triclinic Mn6Al11Tl in P-1, no. 2, far pair
functional: DFT (LDA)
remark: not the ground state; doubtful: it includes the strain energy of another functional's geometry
E_int of the pair (< 0 for attraction): -0.082 eV

Ni7AgB4 in Imma, middle pair
functional: SCAN+rVV10
remark: doubtful: it includes the strain energy of another functional's geometry
E_int of the pair (< 0 for attraction): -0.129 eV

triclinic Ta9As2Te16 in P1, no. 1, close pair
functional: HISS
remark: doubtful: it includes the strain energy of another functional's geometry
E_int of the pair (< 0 for attraction): 0.030 eV

MgAg5Bi2Se8 in I-4m2, far pair
functional: SG4
remark: doubtful: it includes the strain energy of another functional's geometry
E_int of the pair (< 0 for attraction): -0.021 eV

tetragonal RuSi7Ge8 in P-4m2, no. 115, far pair
functional: GFN1-xTB (tight binding)
E_int of the pair (< 0 for attraction): 0.065 eV

orthorhombic Mg5InY8Ga2 in Cmmm, no. 65, close pair
functional: DFT (LDA)
remark: doubtful: it includes the strain energy of another functional's geometry
E_int of the pair (< 0 for attraction): 0.147 eV

monoclinic Cd9Hg6Te2Se13 in Cm, no. 8, far pair
functional: DFT-r2SCAN
E_int of the pair (< 0 for attraction): -0.144 eV

orthorhombic Sc6Te5BrS6 in Imm2, no. 44, middle pair
functional: DFT (LDA)
remark: doubtful: it includes the strain energy of another functional's geometry
E_int of the pair (< 0 for attraction): 0.028 eV